Q: What does RPBE on rescaled rev-vdW-DF2 geometries give for subsurface Si interstitial in Al-terminated γ-TiAl(110) (indices of the four-atom cell, 1.5 Si atoms/nm², most stable site up to 2.15 Å deep) (remark: the same calculation in rev-vdW-DF2 missed its lab check on pure metals; a whole plane shifted sideways, so it may depend on the slab's size; metastable, as a structure with a displaced host atom lies over 1 eV lower; reference state: metastable, as a structure with a displaced host atom lies lower)?
A: The ΔE relative to on-surface Si is 1.82 eV.